* additional Mo atom in phosphosilicate glass (PSG) containing one P atom for every eight Si atoms, charge +1, mean over cells: HSE06 on r2SCAN geometries (remark: not checked against measurements; the glass is a bond-switching model; an electronic state is unsure; a lower path may be missing) energy barrier to migrate 10 Å from the most stable site 2.07 eV
* an extra Li atom in amorphous SiOₓ with x = 1.5, charge +1, mean over cells: PBEsol on r2SCAN geometries (remark: not checked against measurements; the glass is a bond-switching model) energy barrier to migrate 10 Å from the most stable site 0.58 eV